DFT results

* 6H-perovskite Ba3ZrIr2O9: r2SCAN meta-GGA mean atoms-in-molecules (AIM) charge on Ba 1.61 e, mean atoms-in-molecules (AIM) charge on Zr 2.60 e, mean atoms-in-molecules (AIM) charge on Ir 1.69 e, mean atoms-in-molecules (AIM) charge on O -1.20 e
* Tl2HgPu3O12 (No. 2): r2SCAN+U mean atoms-in-molecules (AIM) charge on Tl 0.86 e, mean atoms-in-molecules (AIM) charge on Hg 1.09 e, mean atoms-in-molecules (AIM) charge on Pu 2.78 e, mean atoms-in-molecules (AIM) charge on O -0.93 e
* Ba4Mg3Ga (P4/mmm): r2SCAN meta-GGA mean atoms-in-molecules (AIM) charge on Ba 0.95 e, mean atoms-in-molecules (AIM) charge on Mg -0.82 e, mean atoms-in-molecules (AIM) charge on Ga -1.34 e
* NaMg4Bi3 (No. 166): r2SCAN+rVV10 mean atoms-in-molecules (AIM) charge on Na 0.84 e, mean atoms-in-molecules (AIM) charge on Mg 1.50 e, mean atoms-in-molecules (AIM) charge on Bi -2.28 e